At the r2SCAN+rVV10 level, NpHgBaBr6 (P312) shows an average volume of barium atoms by Bader partitioning of 29.4 Å3, an average volume of mercury atoms by Bader partitioning of 42.6 Å3, an average volume of neptunium atoms by Bader partitioning of 19.7 Å3 and an average volume of bromine atoms by Bader partitioning of 42.2 Å3.